Ga$_2$Al$_4$O$_9$ (space group P$\bar{3}$c1) was studied in r²SCAN, where its Ga-site V$_{zz}$ equals 2.54 ×10²¹ V/m², its EFG asymmetry parameter η at the Ga site equals 0.00, its modulus of the gallium nuclear quadrupole coupling e²Qq/h equals 10.5 MHz and its highest Ga NQR frequency equals 5.26 MHz.

EuAl$_2$Se$_2$S$_2$ (space group Cccm) was studied in HSE, where its calculated minimum direct energy gap equals 3.12 eV.

FeRh$_2$Ir (space group Cm) was studied in r²SCAN, where its maximum ρλ over the transport axes equals 21.9 ×10⁻¹⁶ Ω m².

Within r²SCAN+rVV10 shifted to the HSE06 gap, MoO$_3$ (space group Pc) is found to have an index of refraction for 589 nm light polarized perpendicular to the bc-plane of 2.36, a refractive index along the c axis at 589 nm of 2.57 and a RI at 589 nm (along b) of 2.72. As measured, MoO3 (Pnma) has a refractive index of 2.3.

Within r²SCAN, RaGdCuO$_2$(BO$_3$) (space group P4bm) is found to have an energy separation to the next valence band of the same spin of 0.94 eV.

Within r²SCAN, YMg2Co (space group P-1) is found to have a total magnetic moment per atom of 0.00 Bohr magnetons per atom.

Within r²SCAN, Li8NbO6 (space group P-1) is found to have a B/G of 1.57, a longitudinal speed of sound of 7.88 km s⁻¹, a sound velocity v$_T$ (shear mode) of 4.63 km s⁻¹, a mean sound velocity v$_m$ of 5.13 km s⁻¹, a T$_{Debye}$ of 744 K and a theoretical minimum κ$_L$ of 2.3 W/mK.

CuTiS$_2$ (space group R3m) was studied in r²SCAN, where its real part of the dielectric function at 633 nm equals 7.8 and its imaginary dielectric function ε$_2$(633 nm) equals 12.

AgMg$_2$NpO$_6$ (space group R3) was studied in r²SCAN, where its ab-plane hole mass equals 11 m₀ and its m*$_h$,∥c equals 7.3 m₀.

Within r²SCAN, Zr2NiIr2CuAl2 (space group P-4m2) is found to have a total DOS at the Fermi energy calculated with SOC of 0.34 per eV per atom and an atomisation energy per atom including spin-orbit effects of 5.69 eV atom⁻¹.

NaNpTiO6 (space group P-31c) was studied in r²SCAN shifted to the HSE06 gap+SOC, where its n$_o$(589 nm) equals 2.38 and its refractive index along the c axis at 589 nm equals 2.00.

Within r²SCAN, LaIrZnGe$_2$ (space group I$\bar{4}$m2) is found to have a ratio of absorption cross-section to particle volume for a small sphere suspended in water at wavelengths of 400 to 700 nm of 16 μm²/μm³ and a ratio of absorption cross-section to particle volume for a small sphere suspended in water at wavelengths of 700 to 1350 nm of 5.4 μm²/μm³.

Sr$_3$Cu$_2$RuO$_9$ (space group P$\bar{3}$m1) was studied in r²SCAN+U, where its unscreened plasma frequency equals 1.11 eV, its root-mean-square Fermi velocity equals 1.18 ×10⁵ m/s, its ρλ equals 50.2 ×10⁻¹⁶ Ω m², its smallest principal plasma frequency equals 0.31 eV, its largest principal value of ω$_p$ equals 1.34 eV and its product of resistivity and electron mean free path along the most favourable axis equals 34.6 ×10⁻¹⁶ Ω m².

CoNiSi$_4$ (space group R$\bar{3}$m) was studied in r²SCAN, where its PDOS(E$_F$) of cobalt 3d orbitals per eV per atom of Co equals 0.23, its PDOS(E$_F$) of nickel 3d orbitals per eV per atom of Ni equals 0.10 and its PDOS(E$_F$) of silicon 3p orbitals per eV per atom of Si equals 0.12.

CaAu$_2$Al (space group R$\bar{3}$m) was studied in r²SCAN, where its PDOS(E$_F$) of calcium 3d orbitals per eV per atom of Ca equals 0.29, its PDOS(E$_F$) of gold 5d orbitals per eV per atom of Au equals 0.074 and its PDOS(E$_F$) of aluminum 3p orbitals per eV per atom of Al equals 0.72.

Within r²SCAN shifted to the HSE06 gap, ordered LiMg$_{0.5}$Zn$_{0.5}$As (space group P$\bar{4}$m2) is found to have a calculated absorption onset relative to the band gap of 0.03 eV, a direct optical absorption onset E$_{onset}$ at 10 μm⁻¹ of 2.81 eV, a direct optical absorption coefficient α at λ = 589 nm of 3.6 per μm and a theoretical maximum power conversion efficiency of a 0.5 μm thick solar cell from direct absorption of 25.4 %.